Rb3La3HfS8 (space group R-3m, No. 166) | r2SCAN+rVV10 | S 3p PDOS per atom integrated over occupied states: 4.9 | S 3p-band center vs. VBM (occupied states): -1.23 eV
Mg3PdAu2Ga3 (space group P-62m, No. 189) | DFT (r2SCAN) | bulk resistivity times mean free path along the axis where the product is largest: 13.7 ×10⁻¹⁶ Ω m²
Sc4MgC2Te (space group P-6m2) | DFT (r2SCAN) | barycentre of the filled part of the Te 5p band referenced to the Fermi energy: -3.75 eV
LaRuSiN (space group P4/nmm) | DFT (r2SCAN) | Si–N nearest-neighbor distance: 1.77 Å | Ru–Si nearest-neighbor distance: 2.35 Å | La–N nearest-neighbor distance: 2.41 Å
Na4InIr3S8 (space group R-3m, No. 166) | DFT (r2SCAN) | zz component of the In electric-field-gradient tensor in its principal axis system: 6.34 ×10²¹ V/m² | η of the EFG at In: 0.00 | magnitude of the In quadrupole coupling constant: 118 MHz | maximum indium nuclear quadrupole resonance (NQR) frequency: 19.7 MHz
NiFeCl6 (space group C2/m, No. 12) | r2SCAN+U+rVV10 | formation energy relative to the convex hull: 137 meV/atom | theoretical density: 3.01 g/cm3
cubic CsGeBr3 (space group Pm-3m) | DFT (r2SCAN) | r2SCAN gap without SOC: 0.57 eV
Na2Ni(PO4)F (space group P21/c, No. 14) | r2SCAN+U | total magnetic moment per atom: 0.22 Bohr magnetons per atom